Computed values

Compound & System & Method & Remark & log10 of the uptake selectivity for Ru(0001) over Si₃N₄ (ratio of rates) at 150 °C & log10 of the uptake selectivity for Ru(0001) over Si₃N₄ (ratio of rates) at 250 °C & log10 of the uptake selectivity for Ru(0001) over Si₃N₄ (ratio of rates) at 350 °C \\
\hline
bare Ru(0001) vs. amorphous Si₃N₄, NH₂ and NH densities 4.3 and 4.3 nm⁻² & initial uptake of bis(2,4-dimethylpentadienyl)ruthenium after the inhibitor bis(dimethylamino)dimethylsilane (100 Pa; a layer with a one-molecule gap in each cell wherever it stays), precursor pressure at the surface 10 Pa & transition-state theory on r²SCAN+rVV10 (no better than guessing on published processes) & this method missed its lab check on sticking probabilities; first steps on ideal surfaces, not a film's selectivity; one patch of a glass that a learned potential made; the slab has a lower form; this approach missed its lab check on selectivity; uptake on Ru(0001) may be too high & 13.4 & 10.5 & 8.7 \\